Calculations on WHfTe3S (space group Cm, #8) with HSE yield a density of states within about 0.4 eV of the Fermi energy of 0.432 states/eV per atom. Calculations on a (101) surface slab of Lu2BiO2 (film thickness ~7 Å, plane indexed on the ordered lattice) with r²SCAN (remark: doubtful) yield an electron work function of 2.84 eV.